* C7H15N3O6 in #1: r2SCAN+rVV10 per-atom electron population of the occupied C(2p) states 2.4, occupied C 2p band centre relative to the VBM -5.37 eV, per-atom electron population of the occupied H(1s) states 0.5, occupied H 1s band centre relative to the VBM -6.20 eV, per-atom electron population of the occupied O(2p) states 4.8, occupied O 2p band centre relative to the VBM -3.06 eV
* In7Pd3 in #229: r²SCAN per-atom electron population of the occupied Pd(4d) states 9.3, EF-referenced center of mass of the occupied Pd 4d partial DOS -3.46 eV, per-atom electron population of the occupied In(5s) states 1.2, EF-referenced center of mass of the occupied In 5s partial DOS -5.27 eV, per-atom electron population of the occupied In(5p) states 1.9, EF-referenced center of mass of the occupied In 5p partial DOS -3.31 eV